Simulation summary

## 4H-SiC(112̄0), clean before adsorbing 1.9 F nm⁻², 1.07 nm² cell
r2SCAN+rVV10 results
remark: from a provisional projection
mean ICOHP of the intact back bonds to C before the modification (surface Si bonded to 1 F of the added atoms): -8.46 eV
mean ICOHP of the intact back bonds to C after the modification (surface Si bonded to 1 F of the added atoms): -7.64 eV

## diamond(100)-(2×1), with one H on each dimer atom, after adsorbing 7.9 O per nm², 1.01 nm² cell
r2SCAN+rVV10 results
remark: from a provisional projection
mean ICOHP of the intact back bonds to C before the modification (surface C bonded to 1 O of the added atoms): -10.07 eV
mean ICOHP of the intact back bonds to C after the modification (surface C bonded to 1 O of the added atoms): -10.08 eV